Computed values

r²SCAN run on Mo4V2Ta3 in P-3m1 finished: formation energy = -0.1 eV per atom
GGA-PBEsol run on Zn4CuPt5 in P4/mmm finished: formation energy = -0.5 eV per atom
MS-PBEl run on AlNi4Nb in F-43m finished: formation energy = -0.3 eV per atom
SevenNet-l3i5+D3(BJ) (machine-learned potential) run on ZnGa2GeO6 in P-3m1 finished: formation energy = -1.6 eV per atom
LDA run on AlMo6Si in P4/mmm (remark: doubtful: it includes the strain energy of another functional's geometry) finished: formation energy = 0.1 eV per atom
GGA-PBEsol run on Ga2AlHf in P4/mmm finished: formation energy = -0.4 eV per atom
r²SCAN run on Ga2ZnIr2Co2Fe in Fmm2 finished: formation energy = -0.3 eV per atom
r²SCAN run on Ta2Ru4NiIr in P4/mmm finished: formation energy = -0.3 eV per atom
PET-OMat-S (machine-learned potential) run on Co2FeB4 in Immm finished: formation energy = -0.3 eV per atom
GGA-PBEsol run on CdAg2GeS3Te in Pm finished: formation energy = -0.3 eV per atom
LDA run on RhCuSn3 in I4mm (remark: doubtful: it includes the strain energy of another functional's geometry) finished: formation energy = 0.0 eV per atom
MACE-MPA-0 (machine-learned potential) run on VTiHf4N4 in Cm finished: formation energy = -1.4 eV per atom